1. MnFe6Co intermetallic (P4/mmm), P4/mmm atomic arrangement with 100% mixed pairs: r²SCAN+rVV10 (remark: doubtful) energy relative to the P4/mmm ordering with 0% unlike pairs 4.934 meV per atom